Simulation summary

We ran r²SCAN molecular dynamics on the recoil ejection of Br from the surface of pristine Cu(111) after an uptake of 1.5 Br atoms nm⁻² (single trajectory, topmost Br bonded to 3 Cu atoms of the slab and given 3.488 eV of kinetic energy along the outward normal, 0.66 nm² supercell, T = 0 K) and found that its restoring force on the bromine atom at t = 21.04 fs is 1.67 eV/Å, its restoring force on the bromine atom at t = 39.23 fs is 1.62 eV/Å, its restoring force on the bromine atom at t = 65.46 fs is 1.27 eV/Å, its restoring force on the bromine atom at t = 92.57 fs is 0.83 eV/Å and its restoring force on the bromine atom at t = 134.42 fs is 0.35 eV/Å. We ran r²SCAN molecular dynamics on the recoil ejection of Br from the surface of H-capped Si(111) (one H per first-layer Si) functionalized with 7.8 Br per nm² by displacement of H (one trajectory with 4.803 eV imparted along the outward normal to the topmost atom, Br, held to the surface by 1 Br-Si bond, 1.15 nm² surface cell at 0 K) and found that its restoring force on the bromine atom at t = 16.26 fs is 2.36 eV/Å, its restoring force on the bromine atom at t = 35.26 fs is 2.16 eV/Å, its restoring force on the bromine atom at t = 54.24 fs is 1.89 eV/Å, its restoring force on the bromine atom at t = 82.06 fs is 1.01 eV/Å and its restoring force on the bromine atom at t = 117.83 fs is 0.43 eV/Å.